Task: estimate the r²SCAN result for Aurivillius-phase SrBi2Ta2O9 in Cmc21.
Answer: density 8.66 g/cm³, energy above competing phases -19 meV/atom and cohesive energy 5.99 eV/atom
As measured, it has a density of 8.785 g/cm³ (orthorhombic layered perovskite, theoretical density from lattice constants).

Q: What does r²SCAN+rVV10 with HSE06 band edges give for the 4H SiC(11-20)/SiO2(10-10) [P3221] heterojunction?
A: The conduction offset (film less substrate) is -1.92 eV.

Task: estimate the r²SCAN+rVV10 with HSE06 band edges result for PtSTe/GaSe bilayer (remark: this method failed a lab check: barrier for holes).
Answer: hole barrier from the lower sheet into the upper -1.37 eV

Q: What does r²SCAN give for Hf5VC3 in C2/m?
A: The volume is 15.5 Å³ per atom.